Computed values

a pair of neutral Co and Ta atoms in vacuum (lowest-energy spin-unrestricted solution found) was studied in scalar-relativistic MP2 (remark: unlike r2SCAN's), where its number of excess majority-spin electrons at a distance of 1.2 Å equals 2, its number of excess majority-spin electrons at a distance of 1.4 Å equals 0.00 and its number of excess majority-spin electrons at a distance of 1.5 Å equals 0.00. a pair of neutral V and Ba atoms in vacuum (lowest-energy spin-unrestricted solution found) was studied in scalar-relativistic CCSD(T) (remark: unlike r2SCAN's), where its number of excess majority-spin electrons at a distance of 1.8 Å equals 1. a pair of neutral Ag and Lu atoms in vacuum (lowest-energy spin-unrestricted solution found) was studied in scalar-relativistic CCSD(T) (remark: unlike r2SCAN's), where its number of excess majority-spin electrons at a distance of 1.6 Å equals 0.00. a pair of neutral B and Br atoms in vacuum (lowest-energy spin-unrestricted solution found) was studied in scalar-relativistic MP2 (remark: unlike r2SCAN's), where its number of excess majority-spin electrons at a distance of 0.7 Å equals 0.00. Within scalar-relativistic MP2, an isolated pair of neutral Na and Cs atoms (lowest electronic state found, spin-unrestricted) (remark: unlike r2SCAN's) is found to have a number of excess majority-spin electrons at a distance of 0.6 Å of 0.00. a pair of neutral Si and La atoms in vacuum (lowest-energy spin-unrestricted solution found) was studied in scalar-relativistic r2SCAN, where its number of excess majority-spin electrons at a distance of 1.4 Å equals 1, its number of excess majority-spin electrons at a distance of 1.5 Å equals 1, its number of excess majority-spin electrons at a distance of 1.6 Å equals 1, its number of excess majority-spin electrons at a distance of 1.8 Å equals 1, its number of excess majority-spin electrons at a distance of 2 Å equals 1 and its number of excess majority-spin electrons at a distance of 2.2 Å equals 1. a pair of neutral Ne and Ag atoms in vacuum (lowest-energy spin-unrestricted solution found) was studied in scalar-relativistic MP2 (remark: unlike r2SCAN's), where its number of excess majority-spin electrons at a distance of 0.35 Å equals 1. a pair of neutral As and Pd atoms in vacuum (lowest-energy spin-unrestricted solution found) was studied in scalar-relativistic CCSD(T) (remark: unlike r2SCAN's), where its number of excess majority-spin electrons at a distance of 1.5 Å equals 1 and its number of excess majority-spin electrons at a distance of 2 Å equals 1. Within scalar-relativistic LDA, a pair of neutral He and W atoms in vacuum (lowest-energy spin-unrestricted solution found) (remark: unlike r2SCAN's) is found to have a number of excess majority-spin electrons at a distance of 0.5 Å of 0.00, a number of excess majority-spin electrons at a distance of 0.6 Å of 0.00, a number of excess majority-spin electrons at a distance of 0.7 Å of 0.00, a number of excess majority-spin electrons at a distance of 0.8 Å of 0.00, a number of excess majority-spin electrons at a distance of 0.9 Å of 0.00 and a number of excess majority-spin electrons at a distance of 1 Å of 0.00. Within scalar-relativistic PBE0, a pair of neutral Ne and Ca atoms in vacuum (lowest-energy spin-unrestricted solution found) (remark: unlike r2SCAN's) is found to have a number of excess majority-spin electrons at a distance of 0.8 Å of 0.00. Within scalar-relativistic r2SCAN, a pair of neutral Co and Bi atoms in vacuum (lowest-energy spin-unrestricted solution found) is found to have a number of excess majority-spin electrons at a distance of 0.8 Å of 2, a number of excess majority-spin electrons at a distance of 0.9 Å of 2, a number of excess majority-spin electrons at a distance of 1 Å of 2, a number of excess majority-spin electrons at a distance of 1.1 Å of 2, a number of excess majority-spin electrons at a distance of 1.2 Å of 2 and a number of excess majority-spin electrons at a distance of 1.3 Å of 2. a pair of neutral P and Re atoms in vacuum (lowest-energy spin-unrestricted solution found) was studied in scalar-relativistic ωB97M-V (remark: unlike r2SCAN's), where its number of excess majority-spin electrons at a distance of 1.4 Å equals 2, its number of excess majority-spin electrons at a distance of 1.5 Å equals 2, its number of excess majority-spin electrons at a distance of 1.6 Å equals 2 and its number of excess majority-spin electrons at a distance of 1.8 Å equals 2. Within scalar-relativistic ωB97M-V, a pair of neutral Cs and Lu atoms in vacuum (lowest-energy spin-unrestricted solution found) (remark: unlike r2SCAN's) is found to have a number of excess majority-spin electrons at a distance of 0.45 Å of 2, a number of excess majority-spin electrons at a distance of 0.5 Å of 2, a number of excess majority-spin electrons at a distance of 1.4 Å of 2, a number of excess majority-spin electrons at a distance of 1.5 Å of 2 and a number of excess majority-spin electrons at a distance of 1.6 Å of 2. Within scalar-relativistic r2SCAN, a pair of neutral Sr and Nb atoms in vacuum (lowest-energy spin-unrestricted solution found) (remark: spin-contaminated, so the true ground state's may differ) is found to have a number of excess majority-spin electrons at a distance of 2.2 Å of 5, a number of excess majority-spin electrons at a distance of 2.4 Å of 5 and a number of excess majority-spin electrons at a distance of 2.6 Å of 5. a pair of neutral Sb and Pt atoms in vacuum (lowest-energy spin-unrestricted solution found) was studied in scalar-relativistic r2SCAN, where its number of excess majority-spin electrons at a distance of 1 Å equals 1, its number of excess majority-spin electrons at a distance of 1.1 Å equals 1, its number of excess majority-spin electrons at a distance of 1.2 Å equals 3, its number of excess majority-spin electrons at a distance of 1.3 Å equals 3, its number of excess majority-spin electrons at a distance of 1.4 Å equals 1 and its number of excess majority-spin electrons at a distance of 1.5 Å equals 1. a pair of neutral Ru and Sb atoms in vacuum (lowest-energy spin-unrestricted solution found) was studied in scalar-relativistic MP2 (remark: unlike r2SCAN's), where its number of excess majority-spin electrons at a distance of 1.2 Å equals 1. a pair of neutral Na and Pt atoms in vacuum (lowest-energy spin-unrestricted solution found) was studied in scalar-relativistic ωB97M-V (remark: unlike r2SCAN's), where its number of excess majority-spin electrons at a distance of 0.7 Å equals 3. a pair of neutral Rb and Ag atoms in vacuum (lowest-energy spin-unrestricted solution found) was studied in scalar-relativistic MP2 (remark: unlike r2SCAN's), where its number of excess majority-spin electrons at a distance of 0.45 Å equals 2, its number of excess majority-spin electrons at a distance of 0.5 Å equals 0.00, its number of excess majority-spin electrons at a distance of 0.6 Å equals 0.00 and its number of excess majority-spin electrons at a distance of 0.7 Å equals 0.00. a pair of neutral Co and Zr atoms in vacuum (lowest-energy spin-unrestricted solution found) was studied in scalar-relativistic r2SCAN, where its number of excess majority-spin electrons at a distance of 1.5 Å equals 1, its number of excess majority-spin electrons at a distance of 1.6 Å equals 1 and its number of excess majority-spin electrons at a distance of 1.8 Å equals 1. Within scalar-relativistic MP2, an isolated pair of neutral O and Ta atoms (lowest electronic state found, spin-unrestricted) (remark: unlike r2SCAN's) is found to have a number of excess majority-spin electrons at a distance of 0.8 Å of 3. a pair of neutral Li and Re atoms in vacuum (lowest-energy spin-unrestricted solution found) was studied in scalar-relativistic MP2 (remark: unlike r2SCAN's), where its number of excess majority-spin electrons at a distance of 0.3 Å equals 2, its number of excess majority-spin electrons at a distance of 0.35 Å equals 2, its number of excess majority-spin electrons at a distance of 0.4 Å equals 2, its number of excess majority-spin electrons at a distance of 0.45 Å equals 2, its number of excess majority-spin electrons at a distance of 0.7 Å equals 2 and its number of excess majority-spin electrons at a distance of 0.8 Å equals 2. a pair of neutral Si and W atoms in vacuum (lowest-energy spin-unrestricted solution found) was studied in scalar-relativistic r2SCAN, where its number of excess majority-spin electrons at a distance of 0.7 Å equals 0.00, its number of excess majority-spin electrons at a distance of 0.8 Å equals 0.00, its number of excess majority-spin electrons at a distance of 0.9 Å equals 0.00, its number of excess majority-spin electrons at a distance of 1 Å equals 2, its number of excess majority-spin electrons at a distance of 1.1 Å equals 2 and its number of excess majority-spin electrons at a distance of 1.2 Å equals 2. Within scalar-relativistic CCSD(T), a pair of neutral Sr and Cd atoms in vacuum (lowest-energy spin-unrestricted solution found) (remark: unlike r2SCAN's) is found to have a number of excess majority-spin electrons at a distance of 2.4 Å of 0.00 and a number of excess majority-spin electrons at a distance of 2.6 Å of 0.00. a pair of neutral Be and Cl atoms in vacuum (lowest-energy spin-unrestricted solution found) was studied in scalar-relativistic r2SCAN, where its number of excess majority-spin electrons at a distance of 0.07 Å equals 3, its number of excess majority-spin electrons at a distance of 0.1 Å equals 3, its number of excess majority-spin electrons at a distance of 0.125 Å equals 1, its number of excess majority-spin electrons at a distance of 0.15 Å equals 1, its number of excess majority-spin electrons at a distance of 0.2 Å equals 1 and its number of excess majority-spin electrons at a distance of 0.25 Å equals 1.